Computed values

At the PBEsol level, Nb₄AsP₃ (space group No. 25) shows a mean atomic volume of 15.9 Å3/atom.
According to SevenNet-0 (machine-learned potential), FeMn₂O₃ (space group No. 164) has a mean atomic volume of 11.2 Å3/atom.
According to PBE+D3(BJ), SbTaP₂I₂ (space group No. 187) has a mean atomic volume of 26.6 Å3/atom.
At the PET-MAD-S 1.6 (machine-learned potential) level, zirconium titanate (space group No. 65) shows a mean atomic volume of 11.6 Å3/atom.
According to PBEsol, Co₆NbTa (space group No. 187) (-2.4% uniaxial strain parallel to [0001]) has a mean atomic volume of 11.4 Å3/atom.
According to PET-OMAD-S (machine-learned potential), WTeCrMoO₁₂ (space group No. 75) has a mean atomic volume of 12.9 Å3/atom.
According to PBEsol, AlIn₂P₂As (space group No. 156) has a mean atomic volume of 24.5 Å3/atom.
At the PBE level, NbVO₄ (space group No. 65) shows a mean atomic volume of 11.1 Å3/atom.